Simulation summary

compound  space group  functional  result
monoclinic Ca5 Sr1 Te6  C2/m, #12  HSE06  heat of formation -1.85 eV per atom
monoclinic Cl4 Se1 Te1 Zn4  C2/m, #12  HISS  computed E_gap 0.00 eV